SrZrO2Te (P4mm, #99); r²SCAN; volume per atom: 21.5 Å³/atom
Sn2TeSe4S2 (C2, #5); SCAN (remark: doubtful: it includes the strain energy of another functional's geometry); formation energy: -0.25 eV atom⁻¹
AgCu2InS4 (I-42m); HSE06; density of states within about 0.2 eV of the Fermi energy: 0.569 states/eV per atom
CsHS (I4/m, #87); r2SCAN+D3(BJ); calculated band gap E_g: 3.87 eV
Zn3V2O8 (Cmce, #64); r2SCAN+rVV10; volume per atom: 10.9 Å³/atom
In2AlGaP2Sb2 (Cm, #8), biaxially strained by -0.8% in the (010) plane; r²SCAN (remark: without LO-TO splitting); highest Γ-point phonon frequency: 366 cm⁻¹
BaPb2Te3 (P-3m1, #164), at the lattice parameters of BaSn2Te3; r²SCAN; lowest Γ-point phonon frequency excluding acoustic modes (imaginary reported as negative): 41.97 cm⁻¹
Ba2AsPS6 (R3); HSE06+D3(BJ); calculated minimum direct band gap: 2.748 eV; harmonic average of the effective mass of holes over crystal directions: 0.552 m0
CuSc3As2Te2 (P-4m2, #115); HSE06; calculated minimum direct band gap: 1.662 eV
α-CuInSe2, uniaxial strain ε = -0.8% along [110]; HSE06; calculated band gap E_g: 0.75 eV [expt.: unstrained CuInSe2 (chalcopyrite, I-42d): band gap 1.02 eV (approximate)]
Hf2BiN (P63/mmc, #194); MS1; density of states within about 0.2 eV of the Fermi energy: 0.464 states/eV per atom
Cu2InGaSe4 (I-4, #82); M06-2X; calculated minimum direct band gap: 4.016 eV